First-principles data

Crystal, Space group, System, observed, Method, Result
Ta3WB4, Pm, -, -, PBEsol, N(E) within ~0.4 eV of E_F 0.275 states/eV per atom; energy per atom referenced to the Cm atomic arrangement -0.209 meV/atom
Mn3Pd5, P2/m, -, "Mn3Pd5 (orthorhombic, Cmmm): ordered moment = 3.4 μB (powder, for Mn, other of two inequivalent Mn sites, neutron diffraction)", HSE06, N(E) within ~0.4 eV of E_F 0.254 states/eV per atom; maximum spin magnetic moment on a single atom 4.405 Bohr magnetons
SnHg5Se3TeS2, Cm, -, -, optB88-vdW, N(E) within ~0.4 eV of E_F 0.238 states/eV per atom
Nb8Co4SnSb3, Cm, at the lattice parameters of Hf8Co4SnSb3, -, PBEsol, N(E) within ~0.4 eV of E_F 0.955 states/eV per atom; DOS spin polarization near E_F 3.17 %; maximum spin magnetic moment on a single atom 0.670 Bohr magnetons
NbSe2, P6_3/mmc, -, -, v2-sregTM, N(E) within ~0.4 eV of E_F 0.617 states/eV per atom
Sc3RhGaAl2SnGe, Pm, -, -, vdW-DF2, N(E) within ~0.4 eV of E_F 0.389 states/eV per atom
MoWB, P4/mbm, -, -, PBEsol, N(E) within ~0.4 eV of E_F 0.584 states/eV per atom; G_VRH 162.1 GPa; Young's modulus (Voigt–Reuss–Hill average) 417.7 GPa; elastic stiffness c11 551.6 GPa; elastic stiffness c12 197.2 GPa; elastic stiffness c13 239.9 GPa
TiNiAl4, P2/c, -, -, r²SCAN+rVV10, N(E) within ~0.4 eV of E_F 0.571 states/eV per atom
Au6Sn2Bi3Sb, Amm2, -, -, r²SCAN+SOC, N(E) within ~0.4 eV of E_F 0.413 states/eV per atom
Ni2BiSbAs2, P21, on the lattice of Pt2BiSbAs2, -, optPBE-vdW, N(E) within ~0.4 eV of E_F 0.587 states/eV per atom
MgCd2Sc6Al3, C2/m, -, -, PBEsol, "N(E) within ~0.4 eV of E_F 0.714 states/eV per atom; G_VRH 40.28 GPa; Young's modulus (Voigt–Reuss–Hill average) 102.5 GPa; ν_VRH 0.273; speed of sound (longitudinal, polycrystalline) 5.595 km/s; transverse acoustic velocity v_T in polycrystalline form 3.127 km/s"
Mg2V3O8, C2/m, "(001) biaxial strain, ε = -3%", -, PBEsol, N(E) within ~0.4 eV of E_F 0.440 states/eV per atom; DOS spin polarization near E_F 44.53 %; maximum spin magnetic moment on a single atom 0.763 Bohr magnetons; strain energy 14.48 meV/atom; direction-averaged in-plane stress σ_ip (positive for tension) -7.646 GPa
SrTi2O4, Cmcm, -, -, r2SCAN, N(E) within ~0.4 eV of E_F 0.416 states/eV per atom
VP2O6F2, P-3, -, -, rev-vdW-DF2, N(E) within ~0.4 eV of E_F 0.299 states/eV per atom; DOS spin polarization near E_F 99.19 %; maximum spin magnetic moment on a single atom 1.006 Bohr magnetons
Zr2TeSe, P-1, -, -, PBEsol, N(E) within ~0.4 eV of E_F 0.471 states/eV per atom; energy per atom referenced to the Pmc21 atomic arrangement -38.43 meV/atom
C6H8N2Te2, P2_1/c, at 4.5 GPa, -, HSE06+D3(BJ), N(E) within ~0.4 eV of E_F 0.073 states/eV per atom